{"formula": "BiCrCl6", "sg": "C2", "case": "at the lattice parameters of BiCrBr6", "xc": "LAK", "m_h* (harmonic average over directions) [m₀]": 4.003, "maximum local spin moment [μB]": 2.937}
{"formula": "ordered Ge0.5Sn0.5Hf2C2", "sg": "I-4", "xc": "PBEsol", "m_h* (harmonic average over directions) [m₀]": 1.094}
{"formula": "HfSn2S6", "case": "2D sheet", "xc": "LDA", "m_h* (harmonic average over directions) [m₀]": 0.354}
{"formula": "ordered In0.5Al0.5Te", "sg": "Cm", "xc": "SCAN", "m_h* (harmonic average over directions) [m₀]": 0.530}
{"formula": "C11H13ClN2O", "sg": "P-1", "case": "+1.5% uniaxial deformation along [100]", "xc": "r2SCAN+D3(BJ)", "remark": "doubtful", "m_h* (harmonic average over directions) [m₀]": 5.329}
{"formula": "C5H8Te3", "sg": "C2/c", "xc": "rVV10", "m_h* (harmonic average over directions) [m₀]": 1.040}
{"formula": "ordered Ba0.75Ca0.25Te0.5Se0.5", "sg": "Ima2", "xc": "AM05", "m_h* (harmonic average over directions) [m₀]": 0.402}
{"formula": "TiSi2O6", "sg": "C2", "case": "under +3.6% shear between [001] and [010]", "xc": "LDA", "remark": "doubtful", "m_h* (harmonic average over directions) [m₀]": 2.386}
{"formula": "KAlSiO4", "sg": "I-4", "case": "(001) in-plane biaxial strain of -1.5%", "xc": "mBEEF", "m_h* (harmonic average over directions) [m₀]": 2.606, "median optical transition energy [eV]": 14.02}
{"formula": "Cd4SSeTe2", "sg": "I-42m", "xc": "vdW-DF3-opt2", "m_h* (harmonic average over directions) [m₀]": 0.108}
{"formula": "C10H14O4Pt", "sg": "P-1", "xc": "MVS", "remark": "doubtful", "m_h* (harmonic average over directions) [m₀]": 2.214}
{"formula": "WMoO6", "case": "sheet, -0.8% biaxial strain in its plane", "xc": "r2SCAN", "m_h* (harmonic average over directions) [m₀]": 1.158, "strain energy per atom [meV/atom]": 1.914, "mean normal membrane stress (tension positive) [N/m]": -1.865}
{"formula": "ordered Tl2CSe0.5S2.5", "sg": "C2", "xc": "GLLB-SC", "remark": "doubtful", "m_h* (harmonic average over directions) [m₀]": 1.542}
{"formula": "Pd2SnS6", "sg": "C2/m", "case": "at the lattice parameters of Pd2GeS6", "xc": "LDA", "m_h* (harmonic average over directions) [m₀]": 0.855}
{"formula": "CdSr2MoO5", "sg": "Immm", "xc": "vdW-DF2", "m_h* (harmonic average over directions) [m₀]": 0.686}
{"formula": "ZnHfF6", "sg": "P-31c", "xc": "LDA", "m_h* (harmonic average over directions) [m₀]": 3.896, "shear modulus (VRH average) [GPa]": 29.56, "isotropic Young's modulus in the Voigt–Reuss–Hill (VRH) scheme [GPa]": 76.71, "elastic constant C11 [GPa]": 82.71, "elastic constant C12 [GPa]": 41.84}
{"formula": "AlH3", "sg": "R-3c", "case": "pressure: 5 GPa", "xc": "r2SCAN", "m_h* (harmonic average over directions) [m₀]": 1.101}
{"formula": "Ga2SiSe", "sg": "I-42d", "xc": "PBEsol+D3", "m_h* (harmonic average over directions) [m₀]": 0.174, "shear modulus (VRH average) [GPa]": 33.63, "isotropic Young's modulus in the Voigt–Reuss–Hill (VRH) scheme [GPa]": 86.36, "elastic constant C11 [GPa]": 95.12, "elastic constant C12 [GPa]": 54.37}
{"formula": "LaScAl2O6", "sg": "P-3m1", "xc": "PBEsol", "m_h* (harmonic average over directions) [m₀]": 1.657, "median optical transition energy [eV]": 8.723}
{"formula": "AlBNP", "sg": "C2/m", "case": "pressure: 5 GPa", "xc": "vdW-DF2", "m_h* (harmonic average over directions) [m₀]": 0.950}
{"formula": "SbGaCl6", "sg": "R-3", "xc": "LMBJ", "m_h* (harmonic average over directions) [m₀]": 1.998}
{"formula": "C7H3F2N", "sg": "P21/m", "case": "at 6 GPa", "xc": "r2SCAN+D3(BJ)-ATM", "m_h* (harmonic average over directions) [m₀]": 1.997}
{"formula": "CH4", "sg": "I-43m", "xc": "r2SCAN", "remark": "doubtful", "m_h* (harmonic average over directions) [m₀]": 2.121}
{"formula": "ordered K0.25Rb0.75LiTe", "sg": "I4mm", "case": "(001) in-plane biaxial strain of -0.5%", "xc": "LDA", "m_h* (harmonic average over directions) [m₀]": 0.687}
{"formula": "Ba2SrTi3O9", "sg": "Amm2", "case": "(010) in-plane biaxial strain of -4.5%, no out-of-plane cell relaxation", "xc": "PBEsol", "remark": "doubtful", "m_h* (harmonic average over directions) [m₀]": 1.099}
{"formula": "C6H6IP", "sg": "P2_1/m", "xc": "r2SCAN+D3(BJ)-ATM", "m_h* (harmonic average over directions) [m₀]": 3.056}
{"formula": "GaAl5P5As", "sg": "P3m1", "xc": "LDA", "m_h* (harmonic average over directions) [m₀]": 0.355}
{"formula": "SeS", "sg": "P1", "case": "pressure: 1.5 GPa", "xc": "HSE06+D3", "remark": "doubtful", "m_h* (harmonic average over directions) [m₀]": 0.538}
{"formula": "ZnSiPAs", "sg": "Cc", "xc": "PBEsol", "m_h* (harmonic average over directions) [m₀]": 0.209, "shear modulus (VRH average) [GPa]": 49.53, "isotropic Young's modulus in the Voigt–Reuss–Hill (VRH) scheme [GPa]": 124.1, "Poisson's ratio (Hill)": 0.253, "longitudinal sound speed in the polycrystalline material [km/s]": 6.016}
{"formula": "Li2MnCl4", "sg": "I-4", "xc": "TASK", "remark": "doubtful", "m_h* (harmonic average over directions) [m₀]": 4.009}
{"formula": "RbAsS3", "sg": "Immm", "xc": "mBEEF", "m_h* (harmonic average over directions) [m₀]": 1.315}
{"formula": "Ba2MgSO6", "sg": "Fm-3m", "xc": "PBEsol", "remark": "doubtful", "m_h* (harmonic average over directions) [m₀]": 1.567}